{"formula": "δ′-Ti2N", "sg": "No. 141", "case": "selenium incorporated on the nitrogen sublattice (SeN), site fraction 1/10", "xc": "optB88-vdW", "DOS within ~0.4 eV of EF [states/eV per atom]": 0.581}
{"formula": "Mo2TiSi2C5", "sg": "No. 160", "xc": "MS0", "DOS within ~0.4 eV of EF [states/eV per atom]": 0.365}